Calculated properties

At the HSE06 level, cubic AgBC4N4 [P-43m] shows a calculated band gap of 6.1 eV.
At the PBE0@PBE level, rock-salt AgCl [Fm-3m] shows a calculated band gap of 3.1 eV. As measured, AgCl (Fm-3m) has a band gap of 3.2 eV (rock-salt, 300 K, indirect).
At the HISS level, a sheet of MnC2O6 [R-3] (1 layer) shows a calculated band gap of 3.9 eV.
According to r²SCAN+rVV10, the (1 0 0) surface of orthorhombic SbSe4Sn2 [Fdd2] (10.4 Å film) has a calculated band gap of 0.0 eV.
According to HISS+SOC, monoclinic PdPtSe2Te2 [Pc] has a calculated band gap of 0.0 eV.
According to HSE06, tetragonal CdS [P42/mnm] has a calculated band gap of 2.3 eV. In experiments on CdS (phase not stated), the band gap is 2.42 eV (direct, bulk).
According to HSE06, the (110) surface of Ag2SnTe3 [Cmc21] (6.7 Å film) has a calculated band gap of 1.5 eV. When bulk Ag2SnTe3 (phase not stated) is measured, the band gap is 0.08 eV (thermal gap, transport).
According to vdW-DF-cx, the (11-20) surface of trigonal Mn2O6Zn [P-31m] (9.6 Å film) has a calculated band gap of 0.0 eV.
According to HSE06, the (0 0 1) surface of monoclinic NOSc2 [C2/c] (6.7 Å film) has a calculated band gap of 0.0 eV.
At the optPBE-vdW level, monoclinic LuSi [P21/m] shows a calculated band gap of 0.0 eV. Experimentally, LuSi (Cmcm) has a band gap of 0 eV (metallic, no gap).
According to HSE06, a thin (110)-oriented layer of HfPd2Sn (about 9 Å thick, with Ti for the outermost Hf) has a calculated band gap of 0.0 eV.
At the GW (G0W0@PBEsol) level, a sheet of As2OS2 [P1] (1 layer) shows a calculated band gap of 3.8 eV.
According to HSE12s, the (0 1 0) surface of monoclinic FeIr5 [Cm] (8.1 Å film) has a calculated band gap of 0.0 eV.
According to HSE06, orthorhombic AlGaIn3N5 [Imm2] has a calculated band gap of 1.4 eV.
At the r²SCAN level, Ti3MoIr2 [Cmmm] shows a calculated band gap of 0.0 eV.
According to LDA, trigonal BaHInSn [P3m1] has a calculated band gap of 0.2 eV.